Simulation summary

otherwise H-passivated GaN(0001) slab in which one Al replaces the nearest like top-layer atom not bonded to the reactive site, reaction CH3* + H* → CH4(g) (recombinative desorption) at two neighbouring top atoms (Ga-CH3 and Ga-H), 0.75 ML H coverage, 1.05 nm² surface cell by r2SCAN+rVV10 → ΔZPE‡ -0.08 eV, zero-point energy correction to the reaction energy to the separated products 0.01 eV
isolated neutral Ge–Pd atom pair, zero of energy at infinitely separated atoms, lowest electronic state obtained by scalar-relativistic PBE0 (remark: not checked against measurements) → interaction energy ΔE_int at 1.3 Å 37.31 eV, interaction energy ΔE_int at 1.4 Å 22.00 eV, interaction energy ΔE_int at 1.5 Å 12.29 eV, interaction energy ΔE_int at 1.6 Å 6.185 eV, interaction energy ΔE_int at 1.8 Å 0.022 eV, interaction energy ΔE_int at 2 Å -2.107 eV
MgO:Be (rock salt, 4 Be_Mg in 16 f.u.), single SQS, (111) film under -1% biaxial strain, space group P1 by DFT-PBEsol (remark: not checked against measurements; for one orientation of the dopants) → strain energy referenced to the fully relaxed, stress-free cell 3.6 meV per formula unit, average in-plane normal stress (positive in tension) -3.2 GPa
wurtzite BeO with 50% Zn on the cation sublattice, cell and ions relaxed to zero stress, one Be₂₄Zn₂₄O₄₈ SQS cell, single ferroelectric domain by DFT-HSE06 (remark: not checked against measurements) → 33 component of the piezoelectric strain tensor d 5.5 pm/V, 31 component of the piezoelectric strain tensor d -2.5 pm/V, 15 component of the piezoelectric strain tensor d -2.3 pm/V, effective piezoelectric coefficient d33,f of a clamped film along c 3.62 pm/V